{"compound": "gaseous Si(O)HBr⁺", "system": "doublet, cation of: bromohydridooxosilicon", "method": "ωB97X-D3(BJ)", "remark": "the ion is at best metastable", "Hirshfeld partial charge on silicon [e]": 0.75, "Hirshfeld partial charge on oxygen [e]": -0.04, "Hirshfeld partial charge on hydrogen [e]": 0.06, "Hirshfeld partial charge on bromine [e]": 0.24, "Hirshfeld spin on Si": 0.05, "Hirshfeld spin on O": 0.89}